Simulation summary

According to r²SCAN+rVV10, HgCd2SeS2 in Cmc21 has a bulk modulus of 59 GPa. At the r²SCAN+rVV10 level, La₂Ge₂Te in R3̄m, rhombohedral shows a nearest neighbours (Ge–Ge) of 2.56 Å, a nearest neighbours (La–Ge) of 3.19 Å and a nearest neighbours (La–Te) of 3.30 Å. According to DFT (r2SCAN), CuMnSe₂ in P4̄2m, tetragonal has a nearest neighbours (Cu–Se) of 2.41 Å and a nearest neighbours (Mn–Se) of 2.47 Å. At the r²SCAN+U level, V4OF11 in C2 shows a magnetisation of 0.058 T. At the r²SCAN + spin-orbit coupling level, CaAl₂Se₂S₂ in Cccm, orthorhombic shows a valence spin splitting of 0.00 meV, a valence spin splitting coefficient α of 0.00 eV Å, a conduction spin splitting of 0.00 meV and a conduction spin splitting coefficient α of 0.00 eV Å. According to hybrid DFT (HSE06), SrCaMnTiO₆ in P4mm, tetragonal has a sizes of the largest moments within atomic spheres (Mn) of 2.53 μB. According to DFT (r2SCAN), HfV₆Ga₆ in Immm, orthorhombic has an electrons per atom (filled shells, Ga 4p) of 2.3 and a band centre from the Fermi level (filled shells, Ga 4p) of -2.71 eV. At the r²SCAN+rVV10 level, K3NpSb2Te6 in C2/m shows an electrons per atom (filled shells, K 3p) of 6.0, a band centre from the valence band top (filled shells, K 3p) of -14.16 eV, an electrons per atom (filled shells, Np 6d) of 2.0, an electrons per atom (filled shells, Np 5f) of 4.2, a band centre from the valence band top (filled shells, Np 5f) of -0.33 eV and an electrons per atom (filled shells, Sb 5s) of 2.0. According to DFT (r2SCAN), RhGa₂Al in Cmcm, orthorhombic has a mean interband ε2 from 800 to 2500 nm of 22. According to r²SCAN+rVV10, NiV2S6 in C2/m has a shear modulus of 27.5 GPa, a Young's modulus of 69.2 GPa, a Poisson ratio of 0.26, a density of 3.81 g/cm³, a hydrostatic bulk modulus of 36.8 GPa and a universal anisotropy index of 3.8. At the r²SCAN+U level, CsCeIn2Cl6 in R3 shows an other spins edge below the valence band top of 0.55 eV and an other spins edge above the conduction band bottom of 0.82 eV. At the r²SCAN+rVV10 level, La₃SnO in Imm2, orthorhombic shows an elastic constant (C44) of 17.0 GPa, an elastic constant (C55) of 26.2 GPa and an elastic constant (C66) of 45.3 GPa. According to r²SCAN+U+rVV10, Cu₂CoF₈ in P1̄, triclinic has a bulk modulus of 58 GPa. At the r²SCAN+rVV10 level, K₂PdP₂ in Cmcm, orthorhombic shows an electron effective mass of 1.50 m_e. According to r²SCAN+U, Ag4Ni3Sb2O10 in C2/m has an electron density of states mass of 0.45 m_e, an effective density of conduction states at 300 K of 7.5e+18 per cm³, a distance to the next conduction band of its spin of 1.58 eV, a hole mass of 1.7 m_e, a hole density of states mass of 2.4 m_e and an effective density of valence states at 300 K of 9.6e+19 per cm³. At the r²SCAN+rVV10 level, Ag₃VTe₄ in Pmn2₁, orthorhombic shows a volume of 30.1 Å³/atom. At the DFT (r2SCAN) level, Ce₃Pt₄ in R3̄, rhombohedral shows a log moment slope with log volume of 1.09 and a hydrostatic bulk modulus of 94.5 GPa. According to r²SCAN+rVV10, La₃CSb in P6₃/mmc, hexagonal has a mean Bader basin volume (La) of 24.7 Å³, a mean Bader basin volume (C) of 15.8 Å³ and a mean Bader basin volume (Sb) of 45.0 Å³. At the DFT (r2SCAN) level, NbAuZnGa in Pmmm, orthorhombic shows an electrons per atom (filled shells, Ga 4s) of 1.2, a band centre from the Fermi level (filled shells, Ga 4s) of -6.81 eV, an electrons per atom (filled shells, Ga 4p) of 2.5 and a band centre from the Fermi level (filled shells, Ga 4p) of -3.59 eV. At the DFT (r2SCAN) level, LaOs₄Sb₁₂ in Im3̄, cubic shows a states at the Fermi level per eV per atom of its element (La 5d) of 0.15, a states at the Fermi level per eV per atom of its element (La 4f) of 0.19, a states at the Fermi level per eV per atom of its element (Os 5d) of 0.85, a states at the Fermi level per eV per atom of its element (Sb 5s) of 0.012 and a states at the Fermi level per eV per atom of its element (Sb 5p) of 0.46. At the DFT (r2SCAN) level, Sc₆GeP₂Se₃ in C2/m, monoclinic shows a nearest neighbours (Sc–P) of 2.62 Å, a nearest neighbours (Sc–Ge) of 2.66 Å and a nearest neighbours (Sc–Se) of 2.76 Å. According to DFT (r2SCAN), Fe₁₅Ir in Pm3̄m, cubic has a reflectance (450 nm) of 49 %, a reflectance (550 nm) of 53 %, a reflectance (633 nm) of 55 % and a reflectance (650 nm) of 55 %. According to DFT (r2SCAN), Ba₃Cr₂H₁₂ in P3̄m1, trigonal has a hole mass (in the ab plane) of 26 m_e. According to DFT (r2SCAN), Ag2NiMn2S6 in C2/m has a theoretical band gap of 0.69 eV. At the r²SCAN+rVV10 level, C₇H₄Cl₅FOTi in P2₁/c, monoclinic shows a quadrupole coupling size (O) of 8.36 MHz, a highest NQR line (O) of 2.42 MHz, a field gradient Vzz (F) of 26.9 ×10²¹ V/m² and a field gradient's asymmetry (F) of 0.28. At the DFT (r2SCAN) level, K₂Cu₄Sc₄S₉ in C2/m, monoclinic shows an electron effective mass of 1.10 m_e. At the DFT (r2SCAN) level, Ti₂Ni₂RhPtAl₂ in P4̄m2, tetragonal shows a states at the Fermi level of 0.36 per eV per atom. According to hybrid DFT (HSE06), LiAgHgI₄ in I4̄, tetragonal has a theoretical least direct gap of 2.64 eV, a theoretical band gap with spin-orbit coupling of 2.33 eV and a theoretical least direct gap with spin-orbit coupling of 2.33 eV. According to DFT (r2SCAN), TaGaAl₂ in I4/mmm, tetragonal has a shear modulus of 111 GPa, a Young's modulus of 265 GPa, a Poisson ratio of 0.20, a density of 8.09 g/cm³, a hydrostatic bulk modulus of 145 GPa and a universal anisotropy index of 0.27. At the DFT (r2SCAN) level, Dy₄MgRh in F4̄3m, cubic shows a states at the Fermi level of 0.88 per eV per atom. At the DFT (r2SCAN) level, PtAu₂Sn₄ in C2/m, monoclinic shows a states at the Fermi level per eV per atom of its element (Pt 5d) of 0.16, a states at the Fermi level per eV per atom of its element (Au 5d) of 0.086, a states at the Fermi level per eV per atom of its element (Sn 5s) of 0.072 and a states at the Fermi level per eV per atom of its element (Sn 5p) of 0.38. At the r²SCAN+rVV10 shifted to the HSE06 gap level, Cs₃Ce₂PuSe₆ in C2/m, monoclinic shows a theoretical onset above band gap of 0.32 eV, an onset of direct absorption at 10 per μm of 4.51 eV, a direct absorption at 589 nm of 0.00 per μm and an efficiency of an ideal solar cell 0.5 μm thick by direct absorption of 4.2 %.